Computed values

Compound, Space group, System, Theory, Calculated band gap E_g [eV]
CaInF6, Fm-3m, "+3% biaxial strain in the (001) plane, other dimensions held", r²SCAN, 0.00